[r2SCAN on r2SCAN+rVV10 geometries] α-cristobalite SiO2(101) with 4.9 single silanols per nm², N atom (in a molecule with no bond to the surface; bonded to 2 C and Hf; one of 4 alike) of intact adsorbed Hf(NEtMe)4, coverage 0.61 per nm² (remark: at best metastable, as a reacted form is lower): initial-state Bader charge of N (no core hole) = -1.31 e, Q_Bader of N (final state, incl. core-hole charge) = -1.21 e, adsorbate Bader electron gain in the core-hole state (overstates charge transfer) = 0.05, full span of initial-state N 1s XPS shifts within the set of like atoms (highest − lowest) = 0.45 eV
[rev-vdW-DF2] Ru(cyclo[CCHCHCHCH]) adsorbed on Ru(0001) precovered with 3.9 CN per nm², 1.02 nm² cell: shortest Ru_ads–Ru_surf distance = 2.64 angstrom, minimum bond length from adsorbed-species carbon to surface ruthenium = 2.10 angstrom, longest Ru-C bond length in the adsorbate = 2.30 angstrom, maximum C–C bond distance in the adsorbate = 1.46 angstrom
[ωB97M-V//ωB97X-D3(BJ)] the gas-phase dissociation AuMe(C2H4) → Au(C2H4) + CH3 (remark: not checked against measurements): BDE(0 K) = 3.29 eV
[hybrid DFT (HSE06)] vacancy-compensated Pb-doped Pca2₁ Hf0.5Zr0.5O2, Pb on 3.12% of cation sites and vacancies on 1.56% of O sites, stress-free, one quasi-random Zr16Hf15PbO63 cell (remark: not checked against measurements): calculated energy band gap (counting any defect levels) = 4.28 eV
[ωB97M-V/SMD//B3LYP-D4] Sn(OH)3-NHSn(OH)3 + HF reaction in water (Sn–N cleavage, cluster model of an oxidized Sn nitride surface), 3 further explicit waters, etchant at 1 mol/L, a path on which the metal first binds the new group (remark: this method missed its lab check; the metal has fewer neighbors than in many solids, so may react far more easily than its film; the metal may hold too few waters; ωB97M-V's barriers on metals are below measured ones; forms with a further bridge, which can be much lower, were left out): Gibbs energy of activation at 25 °C taken as the largest increase from the reactants or any preceding minimum = 55.7 kJ mol⁻¹, log10 of the Eyring rate constant per bond (s⁻¹) at 25 °C and 1 M etchant = 3.0
[r2SCAN on HSE06 geometries] diamond cubic Si, (Au_Si + C_i) complex, charge -2, spin 1/2, about Cs symmetry, nucleus: Si with 4 Si at 2.34 to 2.36 Å, 3.23 Å from the atom with the most spin, mean of 2 alike (remark: another electronic state than HSE06's; the isotropic part lacks core polarization): ²⁹Si Fermi contact term = -6.23 MHz, silicon-29 dipolar hyperfine coupling constant (A∥ − A_iso)/2 = -1.10 MHz
[r2SCAN-D4//ωB97X-D3(BJ)] SiF2(NiPr2)⁺ formation from gas-phase SiF3(NiPr2) (e⁻ + SiF3(NiPr2) → SiF2(NiPr2)⁺ + F + 2e⁻) (remark: not checked against measurements): minimum energy thermochemically required for the reaction at 0 K = 13.62 eV
[DFT (r2SCAN)] c-BN, (C_B + v_N) complex, in its lowest form at each charge (remark: the pair may not be bound; not checked against measurements): lowest eigenvalue of the elastic dipole tensor in charge state +2, with the Fermi level at the VBM (positive for lattice expansion) = -1.2 eV, elastic dipole P_mid (intermediate eigenvalue, positive for outward expansion of the crystal), charge +2, E_F = VBM = 0.3 eV, P_1 in the +2 charge state for E_F = E_v (elastic dipole principal values ordered P_1 ≥ P_2 ≥ P_3, positive for dilatation of the crystal) = 0.3 eV
[hybrid DFT (HSE06)] Si dangling bond (backed by two O and one Si) with added NH2 near the interface of SiO2 on Si(110), 1.4 Å into the amorphous SiO2 from interface 1 (remark: one site in one model; the site was built around H, so may be tight; a lower structure may be missing; not checked against measurements): passivation reaction energy (negative if exothermic) exchanging atoms with N2 molecules and H2 molecules (Fermi level at mid-gap of Si) = -2.80 eV, energy of the passivation reaction consuming NH3 and liberating 1/2 H2, for a Fermi level in the middle of the Si gap (negative values exothermic) = -1.69 eV
[B3LYP-D4/C-PCM with no outer waters] aqueous [Co(C3H4N2)(H2O)5]³⁺ ion, octahedral, quintet, ligand bound by 1 ring N, protonated at ring N; ligand, in any protonation state: imidazole (remark: a ligand is largely a radical, so the oxidation state is only formal; a species may have a lower form): d(Co–N_ring) = 2.140 angstrom, r_min(Co–O_water) = 2.109 angstrom, longest Co–O(H2O) bond = 2.128 angstrom
[rev-vdW-DF2] outward diffusion of C at the Mo(110) surface, 1.8 C atoms/nm², from its most stable site up to 2.15 Å deep to that on the surface: overall activation energy (no ZPE) = 1.03 eV, ZPE correction to E_a = -0.04 eV, frequency prefactor evaluated at 300 °C = 9.2e+12 s⁻¹
[DD-RSH-CAM] GeSi3 (P-4m2), Zr_Si center, an ordered alloy, on the 2g site with 2 Si + 2 Ge neighbours at a mean 2.38 Å (remark: this method missed its lab check): sole stable charge state = 0.00 e